DFT results

We ran RPBE ΔSCF on r2SCAN+rVV10 geometries on a surface Ta atom (bonded to 5 N, and to O of the adsorbate; 0.6 Å below the adsorbate-free surface's top heavy atom; one of 3 alike) beside intact adsorbed Si(OEt)4 on uncovered, distorted (100) face of TaN in its cubic phase (surface coverage 0.65 nm⁻²) (remark: its lab check passed, but had no case like this; the thin slab distorts; the surface is metastable, as it has a lower form; the slab is probably too thin, so it may be 0.4 eV off) and found that its Ta 4f7/2 chemical shift referenced to the substrate's own Ta 4f7/2 line is -0.09 eV.